Computed values

tetragonal CrPb₂ (I4/mmm, No. 139)
functional: DFT-HSE06
remark: not the ground state; doubtful: it relaxed to a cell whose proportions differ from the given one's by over 8%
computed electronic band gap: 0.00 eV

rhombohedral GeO₆Pb₃ (R3̄, No. 148)
functional: AM05
formation energy from the elements: -1.07 eV atom⁻¹

orthorhombic MoV (Imma, No. 74), fixed NbMo cell
functional: DFT-r2SCAN
lowest optical phonon frequency at Γ (imaginary shown as negative): 159.3 cm^-1
λep: 0.453
average distance an electron travels between collisions at 300 K: 5.504 nm

monoclinic CdCu₂S₂SiTe₂ (C2, No. 5)
functional: MACE-MPA-0 (machine-learned potential)
volume per atom: 24.1 A^3/atom

Ba2SrPbTe2S2 (P2/m)
functional: v2-sregTM
remark: doubtful
mh* (harmonic average over directions): 0.609 m0

rhombohedral GaGeSbSe₄ (R3m, No. 160)
functional: DFT-r2SCAN
mean density of states in a window of roughly ±0.2 eV centred on EF: 0.140 states/eV per atom

In3AlPNSb2 (Pm)
functional: BEEF-vdW
computed electronic band gap: 0.00 eV

cubic Ga₄InMgS₈ (F4̄3m, No. 216)
functional: DFT-r2SCAN
lowest optical phonon frequency at Γ (imaginary shown as negative): 69.86 cm^-1